First-principles data

At the DFT-r2SCAN level, a Si atom occupying a B lattice site adjacent to a B vacancy in boron nitride (BN) in #216 (most stable configuration of each charge state) (remark: not checked against measurements) shows a (0/-) level relative to the valence band maximum of 1.67 eV, a shift per unit pressure of the (0/-1) defect level measured from the valence band edge, E_T − E_V of 3 meV/GPa and a pressure coefficient of the (0/-1) transition level relative to the conduction band, as depth below the CBM of 1 meV/GPa.
At the DD-r2SCAN level, a C atom occupying an O lattice site adjacent to H at an interstitial site in beta-gallium(III) oxide in #12 (3-fold Ga-coordinated O site, mean distance 1.91 Å, total magnetic moment 0 μB for q = +1 and 1 μB for q = 0, metastable configuration for q = +1) (remark: one charge is never the lowest (negative U)) shows a (+/0) level relative to the valence band maximum of 3.22 eV and a (+/0) level's depth below the conduction band minimum of 2.32 eV.
According to r2SCAN with HSE06 band edges, C on Al's site in Al7BN8 in Cm (an ordered alloy, on the 4b site with 4 N neighbours at a mean 1.90 Å) (remark: an unsure finite-size correction; the host's gap may be too narrow; this method missed its lab check) has a (-/3-) level relative to the valence band maximum of 4.41 eV and a (-/3-) level's depth below the conduction band minimum of 0.68 eV.
According to DFT-r2SCAN, a Si-on-C antisite adjacent to F at an interstitial site in 4H-silicon carbide (at a hexagonal (h) C lattice site, total spin moment 1 μB in the 0 charge state and 0 μB in the -1 charge state) (remark: one charge is never the lowest (negative U); this method missed its lab check) has a (0/-) level relative to the valence band maximum of 0.88 eV and a (0/-) level's depth below the conduction band minimum of 1.73 eV.
At the PBEsol on r2SCAN geometries level, an extra Cr atom in hydrogenated amorphous silicon nitride (SiN:H) with 20% H (mean over cells' lowest sites) (remark: not checked against measurements; the glass is a bond-switching model; the guest binds to a flaw of the glass in some cells; inside a band) shows a (3+/2+) level relative to the valence band maximum of -0.09 eV.
According to r2SCAN with HSE06 band edges, Pt on Zn's site in zinc-blende ZnSe in F-43m (remark: spin-orbit coupling matters here, and is left out; less sure for a partly filled d or f shell; the host's gap may be too narrow) has a (+/0) level relative to the valence band maximum of 0.66 eV, a (+/0) level's depth below the conduction band minimum of 1.76 eV, a (0/-) level relative to the valence band maximum of 1.70 eV and a (0/-) level's depth below the conduction band minimum of 0.72 eV.
According to DFT-HSE06, a N atom occupying an O lattice site adjacent to a Ta atom occupying a Zr lattice site in baddeleyite (zirconium dioxide) (most stable configuration of each charge state) (remark: its two charges lie on unlike sites or axes; not checked against measurements) has a (0/-) level relative to the valence band maximum of 4.97 eV, a shift per unit pressure of the (0/-1) defect level measured from the valence band edge, E_T − E_V of 15 meV/GPa and a pressure coefficient of the (0/-1) transition level relative to the conduction band, as depth below the CBM of -19 meV/GPa.
According to DFT-HSE06, OH₂_Se defect in free-standing single-layer 2H-WSe₂ (remark: depends on the cell's size; the same atoms are lower as another defect; such values missed their lab check) has a (0/-) level relative to the valence band maximum of 2.16 eV, a (0/-) level's depth below the conduction band minimum of -0.08 eV and a Fermi-level position of the 0/-1 charge-state transition, with the vacuum level as zero of -3.32 eV.